First-principles data

| compound | symmetry | case | measured | method | calculated band gap [eV] |
|---|---|---|---|---|---|
| TaAsO5 | P4/n | - | - | hybrid DFT (HSE06) | 5.34 |
| Li2LuAlO4 | I-42m | - | - | hybrid DFT (HSE06) | 6.54 |
| Co4CuAgAl4 | Pm | - | - | DFT-PBEsol | 0.00 |
| BiSbO3 | Pna2_1 | +3% uniaxial strain along [100], other dimensions held | - | hybrid DFT (HSE06) | 3.36 |
| Sr6SiGeO2 | Imm2 | at 0.5 GPa | - | DFT (r2SCAN) | 0.41 |
| BeCdGe2As4 | I-4 | +1% uniaxial strain along [001] | - | hybrid DFT (HSE06) | 0.99 |
| FeCo2Ge | P4/mmm | - | - | hybrid DFT (HSE06) | 0.00 |
| WSi3C4 | Amm2 | -4.5% biaxial strain in the (001) plane, other dimensions held | - | hybrid DFT (HSE06) | 0.00 |
| TiGe3O8 | C222 | - | - | DFT-PBEsol | 2.97 |
| Na2ScAsS4 | P2/m | - | - | hybrid DFT (HSE06) | 2.16 |
| Ga4N3As | P3m1 | +3% uniaxial strain along [1-100], other dimensions held | - | hybrid DFT (HSE06) | 0.00 |
| dichlorodifluoromethane | Fdd2 | at 3 GPa | - | DD-r²SCANH | 9.70 |
| NaInSe2 | C2 | on the lattice of NaInS2 | - | hybrid DFT (HSE06) | 2.29 |
| BeCd3Se4 | I-42m | - | - | GW (G0W0@r²SCAN) | 2.22 |
| 4H-ZnS | P63mc | -0.8% uniaxial strain along [0001] | unstrained ZnS (4H, P63mc): band gap 3.85 eV | HSE12 | 3.85 |
| Nb4Mn | I4/m | - | - | hybrid DFT (HSE06) | 0.00 |